Computed values

amorphous HfO2 with 6.7 OH per nm², reaction [C4H7O2]* + Hf(NMe2)4 → NMe2* + [C4H7O2]Hf(NMe2)3* (Hf(NMe2)4 = tetrakis(dimethylamido)hafnium) at a full inhibitor layer of butanoic acid (bound by nPrCOOH + OH* → C4H7O2* + H2O; 5.0 per nm²), less one molecule per cell,, 1.19 nm² cell, gas at 10 Pa; transition-state theory on r2SCAN+rVV10 (remark: not checked against measurements; a higher saddle may lie on the way; from a constrained structure, not a true saddle; one patch of a glass that a learned potential made; the product can fall back, so it assumes a further step that takes 1 s; with estimated vibrations); log10 of the net rate per site in s⁻¹ at 150 °C, ignoring competing reactions: -43.4; log10 of the net rate per site in s⁻¹ at 250 °C, ignoring competing reactions: -39.1; log10 of the net rate per site in s⁻¹ at 350 °C, ignoring competing reactions: -36.1
bare TiN(100) slab, Mo(CO)6 adsorbed on a full inhibitor layer of butanethiol (bound by BuSH → C4H9S* + ½ H2; 5.6 per nm²), less one molecule per cell,, 1.78 nm² cell; transition-state theory on r2SCAN+rVV10 (remark: not checked against measurements; the reference layer relaxed to a lower form; with estimated vibrations); log10(k_des/s⁻¹) for molecular desorption at 150 °C: 12.9
bare Cu(111) surface, reaction C7H5O2* → C7H5O* + O* at a full inhibitor layer of benzoic acid (bound by PhCOOH → C7H5O2* + ½ H2; 5.4 per nm²), 1.48 nm² cell; transition-state theory on optB88-vdW//r2SCAN+rVV10 (remark: r2SCAN+rVV10 missed its lab check on layers' densities and losses; faster ways of decomposing weren't searched; other bonds change too; the product can fall back, so it assumes a further step that takes 1 s; the products may lie far above their lowest places; with estimated vibrations); log10 of the net rate per site in s⁻¹ at 150 °C, ignoring competing reactions: -24.3; log10 of the net rate per site in s⁻¹ at 250 °C, ignoring competing reactions: -19.7; log10 of the net rate per site in s⁻¹ at 350 °C, ignoring competing reactions: -16.6; log10 of the net rate per site in s⁻¹ at 450 °C, ignoring competing reactions: -14.4
bare W(110), reaction HfI4 → HfI3* + I* at a full inhibitor layer of aniline (bound by aniline → C6H6N* + ½ H2; 2.7 per nm²), less one molecule per cell,, 1.48 nm² cell; optB88-vdW//r2SCAN+rVV10 (remark: not checked against measurements); transition-state energy relative to the separated reactants: -1.59 eV; surface reaction barrier starting from the adsorbed state: 0.67 eV; increase in TS energy caused by the inhibitor, relative to the uninhibited surface, each at its best site: 2.88 eV
bare Ru(10-10) surface, MoO2Cl2 adsorbed on a full inhibitor layer of aniline (bound by aniline → C6H6N* + ½ H2; 3.3 per nm²), 0.92 nm² cell; optB88-vdW//r2SCAN+rVV10 (remark: not checked against measurements; its electronic state is in doubt; r2SCAN+rVV10's magnetism here may be an artefact; the inhibitors move aside, over an unknown barrier); E_ads of the molecule (negative = bound): -1.38 eV
methylated amorphous SiO2 (a model of SiOCH), with 2.8 Si-CH3 and 1.4 OH per nm², reaction C2H3O2* + HCl → AcOH + Cl* at a full inhibitor layer of acetic acid (bound by AcOH + OH* → C2H3O2* + H2O; 0.7 per nm²), 1.45 nm² cell; ωB97M-V//r2SCAN+rVV10 (remark: r2SCAN+rVV10 missed its lab check on layers' densities and losses; a higher saddle may lie on the way; one patch of a glass that a learned potential made; the saddle covers only part of the step; the slab may have a lower form); surface reaction barrier starting from the adsorbed state: 0.72 eV; transition-state energy relative to the separated reactants: 0.36 eV